[optB88-vdW//rev-vdW-DF2] SiCl4* → SiCl3* + Cl* on F-precovered, Si-terminated Mo3Si(110) (14.8 F/nm²), 1.35 nm² cell (remark: the same calculation in rev-vdW-DF2 missed its lab check on clean surfaces' barriers; the surface itself rearranges; the layer rearranges into a higher form than its reference, and a lower one may exist; the layer has a lower arrangement that the search missed; the barrier may be too high, as the path starts above the reactants' lowest state; may include a further rebuilding of the surface; no saddle was found on the path): height of the proposed path's energy maximum above the individually adsorbed products = 2.17 eV
[LAK ΔSCF on r2SCAN geometries] amorphous In-Zn oxide (In:Zn = 1:1), O atom (neighbours Zn at 1.94 Å (which has 4 O), Zn at 2.08 Å (4 O), Zn at 2.09 Å (4 O), In at 2.18 Å (5 O); 2.6 Å from the defect) at interstitial H (charge -1; as H on metal; nearest metals Zn at 1.7 Å, Zn at 1.8 Å, Zn at 2.8 Å, Zn at 3.1 Å and In at 3.5 Å) (remark: not checked against measurements; a learned potential made the glass; usually not the lowest form at this charge; without the cell's charged background, about 0.2 eV higher per unit of positive charge): XPS chemical shift ΔE_b of the O 1s level relative to its mean in the defect-free film = -0.60 eV
[rev-vdW-DF2] *Mo(CH2CHCH2)4 → *Mo(CH2CHCH2)3(CH2CHCH) + *H on NH*-precovered Mo(110), 9.1 NH* nm⁻², 1.75 nm² cell (remark: this method missed its lab check on clean surfaces' barriers; the layer has a lower arrangement that the search missed; the layer rearranges into a higher form than its reference, and a lower one may exist; a lower path may have been missed; any barrier to entering the layer is left out): transition-state energy relative to the gas-phase reactant = -0.50 eV
[DD-RSH-CAM] 2H-MoS2 (P63/mmc), Zr on Mo's site (remark: less sure for a partly filled d or f shell): (−/2−) defect level below the bottom of the conduction band = 0.65 eV
[r2SCAN ΔSCF] amorphous In-Ga oxide (In:Ga = 1:1), In atom (with a share of the trapped electrons; neighbours O at 2.13, 2.19 and 2.28 Å; nearest metal Ga at 3.42 Å; 2.4 Å from the defect) at interstitial H (charge -1; as a hydroxyl; nearest metals In at 2.4 Å, Ga at 2.4 Å, Ga at 2.5 Å, Ga at 2.8 Å and Ga at 3.1 Å) (remark: not checked against measurements; a learned potential made the glass; it may ionize in a larger cell; metals trap two of the electrons, and in HSE06 such forms are almost never as stable as charge +1; without the cell's charged background, about 0.2 eV higher per unit of positive charge): XPS chemical shift ΔE_b of the In 3d level relative to its mean in the defect-free film = -1.00 eV
[PBEsol (partly with r2SCAN force constants) + T-matrix and Boltzmann transport] 4H-silicon carbide, La dopant on a C site (La_C), 4H polytype, hexagonal (h) C site, charge +3, La relaxed off the site, no free-carrier scattering, 1e20 defects/cm³ (remark: the same calculation in r2SCAN missed its lab check on dopants that give free carriers; from a small supercell, whose images affect the defect strongly): average phonon-defect scattering rate at 2 THz due to the mass difference only = 2.4 ns⁻¹, average phonon-defect scattering rate at 3 THz due to the mass difference only = 23 ns⁻¹, average phonon-defect scattering rate at 4 THz due to the mass difference only = 260 ns⁻¹, average phonon-defect scattering rate at 6 THz due to the mass difference only = 160 ns⁻¹, average phonon-defect scattering rate at 8 THz due to the mass difference only = 67 ns⁻¹, average phonon-defect scattering rate at 12 THz due to the mass difference only = 85 ns⁻¹
[RPBE on r2SCAN geometries] Ni2Al3 (P-3m1), La migration by the vacancy mechanism, on Ni's site, paired with a vacancy of Ni, rich limits set by the pure elements or spontaneous vacancies, ignoring other compounds (remark: the same calculation in r2SCAN missed its lab check; an upper bound; diffusion in real samples may be far faster): E_a for diffusion, equilibrium c_v, Ni-rich = 3.72 eV, E_a for diffusion, equilibrium c_v, Al-rich = 2.23 eV
[PBEsol ΔSCF on r2SCAN+rVV10 geometries] a-HfO2 with F coverage of 6.7 nm⁻², C atom (bonded to O and Mo; one of 6 alike) of intact adsorbed Mo(CO)6, coverage 0.84 per nm² (remark: not checked against measurements; one small patch, and a learned potential made the glass; the surface is metastable, as it has a lower form): core-level C 1s binding-energy shift relative to C bonded to O and Mo in gaseous hexacarbonylmolybdenum = -0.08 eV